Computed values

LDA predicts that MnPd2In (Fm-3m) (-1.5% biaxial strain in the (001) plane) has an average volume per atom of 15.2 Å³/atom.
SevenNet-0 (machine-learned potential) gives K2PtSe2 (Cmc21) an average volume per atom of 28.7 Å³/atom.
HSE06+BSE gives zircon-type ScAsO4 (#141) a binding energy of the lowest Q = 0 exciton of 0.581 eV and an index of refraction at 589 nm (excitons included) of 2.039.
GGA-PBEsol gives ZnCd3SSe2Te (P1) an average volume per atom of 27.0 Å³/atom.
HSE gives Cd4ZnSe2Te3 (R3m) (on the lattice of Hg4ZnSe2Te3) a theoretical minimum vertical band gap of 0.964 eV.
HSE predicts that RbCl2 (C2/m) has an average volume per atom of 37.7 Å³/atom.
r²SCAN gives HfAsSb (#129) a wavenumber of the lowest-lying optical phonon at the Brillouin zone centre (negative if imaginary) of 50.39 cm-1.
GGA-PBEsol gives LiSr2NS (#123) a wavenumber of the lowest-lying optical phonon at the Brillouin zone centre (negative if imaginary) of 21.98 cm-1, an onset of the high-absorption region (α ≥ 10/μm) of 2.135 eV, a R(589 nm) of 24.27 %, an index of refraction at 589 nm of 2.862, a k at 589 nm of 0.448 and an index of refraction at 193 nm of 1.732.